At the r²SCAN level, the (100) surface of SrO2 (Cmcm) (5.2 Å film) shows a conduction band minimum below the vacuum level of 1.19 eV.

At the PBEsol level, a (100)-oriented surface of Zr2Ta2WC5 (C2/m, No. 12) (slab thickness = 4.6 Å) shows a γ_surf of 3.85 J/m2.

At the PET-OMat-S (machine-learned potential) level, a neutral gold-on-potassium antisite (AuK) (site 3 of 3) in RbK3Au2P2 (Pm, No. 6) (32-atom simulation cell, with respect to the elemental phases) shows a formation energy of 0.97 eV.

According to PBEsol, aluminum substituting for copper (AlCu) in chalcopyrite-type CuPN2 (1 of 8 replaced) has a substitution energy of 2.02 eV.

At the PET-OMat-S (machine-learned potential) level, Y2FeIrGa4 (Amm2, No. 38) (remark: not the ground state) shows a G_Hill of 25.67 GPa, a Young's modulus E in the Hill approximation of 70.48 GPa, a Hill-averaged Poisson ratio of 0.373, a polycrystalline longitudinal elastic wave velocity v_l of 3.962 km/s, a polycrystalline shear wave velocity of 1.784 km/s and a θ_D from the mean sound velocity of 228.0 K.

At the DD-r²SCANH level, Ga3BP4 (P-4m2) shows a calculated largest eigenvalue gap in the neighborhood of the Fermi level of 1.428 eV and a calculated HOMO-LUMO gap of 1.428 eV.

According to PET-OMat-S (machine-learned potential), cadmium substituting for magnesium (CdMg) in gamma-Mg2GeO4 (1 of 16 replaced) has a substitution energy of 4.17 eV.

According to vdW-DF-cx, RbK5P2 (P3m1) (remark: doubtful: the gap is so narrow that the bands may be inverted) has a directional harmonic mean hole mass ⟨1/m_h*⟩⁻¹ of 1.611 m_e.

At the SevenNet-0 (machine-learned potential) level, a (010)-oriented surface of K2BC3N3 (Fdd2, No. 43) (slab thickness = 10.0 Å) shows a γ_surf of 0.13 J/m2.

At the HSE12 level, V3Mo (Fm-3m, No. 225) shows a DOS within ~0.4 eV of E_F of 1.015 states/eV per atom.

According to r²SCAN+rVV10, CrAu8 (I4/mmm, No. 139) has a magnetic moment per atom of 0.50 μ_B/atom.

At the r²SCAN level, Ti4VBi2 (I4/mcm, No. 140) shows a calculated VBM–CBM gap of 0.00 eV.